Simulation summary

With DFT (r2SCAN), we obtain for Ta2O5 (space group C2) a ΔEf of -2.68 eV atom⁻¹. Measurements on Ta2O5 (phase not stated) find a formation enthalpy of -2047 kJ/mol (298 K). With DFT (r2SCAN), we obtain for CuInCl2 (space group I-4m2) a ΔEf of -0.76 eV atom⁻¹. Calculations on LuMgPd2 (space group P4/mmm) with DFT-PBEsol yield a ΔEf of -0.81 eV atom⁻¹. With DFT (r2SCAN), we obtain for LiSbTe2 (space group R-3m) a ΔEf of -0.50 eV atom⁻¹.